Formula, Symmetry, System, Functional, Formation energy from the elements [eV atom⁻¹]
AlSe, C2/m, "sheet, 1 layer", r2SCAN+D4, -0.7
monoclinic Al2As2Ga3P3, "Cm, #8", -, PBE+D3(BJ), -0.4